DFT results

1. amorphous HfO2 with 6.7 OH per nm², H2O adsorbed on a full inhibitor layer of 1-hexyne (bound by BuCCH + OH* → C6H9* + H2O; 5.0 per nm²), 1.19 nm² cell: transition-state theory on rev-vdW-DF2//r2SCAN+rVV10 (remark: r2SCAN+rVV10 missed its lab check on layers' densities and losses; one patch of a glass that a learned potential made; the reference surface relaxed to a lower form) activation energy of non-dissociative desorption at 250 °C (Arrhenius) 0.71 eV, log10 k_des (k_des in s⁻¹) for desorption of the intact molecule at 150 °C 8.2, log10 k_des (k_des in s⁻¹) for desorption of the intact molecule at 250 °C 9.8, log10 k_des (k_des in s⁻¹) for desorption of the intact molecule at 350 °C 10.9, log10 k_des (k_des in s⁻¹) for desorption of the intact molecule at 450 °C 11.7
2. bare W(110) slab, tetrakis(dimethylamido)zirconium adsorbed on a full inhibitor layer of aniline (bound by aniline → C6H6N* + ½ H2; 2.7 per nm²), 1.48 nm² cell: transition-state theory on optB88-vdW//r2SCAN+rVV10 (remark: not checked against measurements; with estimated vibrations) activation energy of non-dissociative desorption at 250 °C (Arrhenius) 1.05 eV, log10 k_des (k_des in s⁻¹) for desorption of the intact molecule at 150 °C 6.4, log10 k_des (k_des in s⁻¹) for desorption of the intact molecule at 250 °C 8.8, log10 k_des (k_des in s⁻¹) for desorption of the intact molecule at 350 °C 10.5